| Crystal | System | Theory | Remark | Arrhenius activation energy for molecular desorption (250 °C) [eV] | log10 of the rate constant for non-dissociative desorption in s⁻¹ at 150 °C | log10 of the rate constant for non-dissociative desorption in s⁻¹ at 250 °C | log10 of the rate constant for non-dissociative desorption in s⁻¹ at 350 °C |
|---|---|---|---|---|---|---|---|
| methylated amorphous SiO₂ with 2.8 × 10¹⁴ Si-CH₃/cm² and 1.4 × 10¹⁴ OH/cm² (SiOCH model) | AlCl3 adsorbed on a full inhibitor layer of (dimethylamino)trimethylsilane (bound by SiMe3(NMe2) + H* → SiC3H9* + C2H7N; 0.7 per nm²), 1.45 nm² supercell | transition-state theory on HSE06-D3(BJ)//r2SCAN+rVV10 | not checked against measurements; one patch of a glass that a learned potential made; the slab may have a lower form; with estimated vibrations | 1.18 | 3.9 | 6.6 | 8.4 |